formula & symmetry & system & method & remark & result \\
\hline
pseudomorphic Pd on a WSe2 monolayer & - & - & r2SCAN+rVV10 & this method missed its lab check on wetting & cohesive energy per atom of the first monolayer on the substrate, including film–substrate bonding, vs. free atoms (positive = bound) 2.79 eV \\
zincblende Si0.5Ge0.5 & F-43m, No. 216 & silicon-site boron, an ordered alloy, in its lowest form at each charge & DD-r2SCAN & the same atoms are lower as another defect; not checked against measurements & one third of the trace of the isotropic elastic dipole tensor, Tr(P)/3, in the -1 charge state with the Fermi energy at the valence-band edge (positive if the defect expands the lattice) -9.2 eV \\
orthorhombic titanium disilicide & Fddd, No. 70 & interstitial chlorine atom, most stable site, Cl takes a site of Si and pushes that atom out, Cl next to 5 Ti and 10 Si, host Si displaced off the lattice sites & r2SCAN meta-GGA & - & partial charge on chlorine from Bader analysis -0.80 e; Cl Bader volume 17.2 Å3 \\
the aqueous conversion of [Cu(C5H8NO2)(H2O)] (distorted T-shaped, singlet, ligand bound by 1 amine N and 1 carboxyl O) to [Cu(C5H8NO2)(H2O)2] (seesaw, singlet, ligand bound by 1 amine N and 1 carboxyl O) & - & balanced by liquid water; ligand, in any protonation state: L-prolinate & LC-ωPBE-D3(BJ)/SMD//B3LYP-D4 with no outer waters & not checked against measurements & standard Gibbs energy difference (products − reactants) at 25 °C 17.8 kJ/mol \\
gas-phase dissociative ionization e⁻ + HfCl2(OiPr) → HfCl2 + OiPr⁺ (rearranged) + 2 e⁻ & - & - & ωB97M-V//ωB97X-D3(BJ) & not checked against measurements & 0 K thermochemical threshold energy 10.75 eV \\
gaseous hafnium tetrafluoride (HfF4) & - & Hf atom (bonded to 4 F), isolated molecule & PBEsol ΔSCF on r2SCAN+rVV10 geometries & its lab check passed, but lacked some of these elements; less sure for a transition metal in a compound & Hf 4f7/2 core-level shift with respect to Hf bound to 4 Cl atoms in gaseous HfCl4 0.97 eV \\
wurtzite AlN co-doped with Ca (8.33% of cation sites) and Ti (8.33% of cation sites) & - & (0001) film at +2% biaxial strain, one quasi-random Al40Ca4Ti4N48 cell & r2SCAN meta-GGA & the same calculation in r2SCAN+rVV10 missed its lab check & high-frequency relative permittivity ε∞ perpendicular to c 4.75; optical dielectric constant along the c-axis 5.01 \\
the aqueous cleavage of the Ga-O bond of GaF2(H2O)-OGa(OH)2(H2O) (a cluster model of Ga2O3) by OH⁻ & - & 3 further explicit waters, etchant at 1 mol/L, hydrolysis & ωB97M-V/C-PCM//B3LYP-D4 & this method missed its lab check; the change with temperature is unreliable; the metal has fewer neighbors than in many solids, so may react far more easily than its film; the metal may hold too few waters; ωB97M-V's barriers on metals are below measured ones; forms with a further bridge, which can be much lower, were left out & base-10 logarithm of the per-bond Eyring rate in s⁻¹ at 80 °C and an etchant concentration of 1 mol L⁻¹ 8.8 \\